Simulation summary

When a V$_\text{S}$-Cl$_\text{S}$ pair in zinc-blende ZnS (charge +1, atom: S with 4 Zn at 2.26 to 2.36 Å, 3.8 Å from the defect) is calculated with DFT (r2SCAN), the ground-state partial charge on sulfur from Bader analysis is -0.93 e and the change in S Bader charge relative to the perfect crystal is 0.01 e.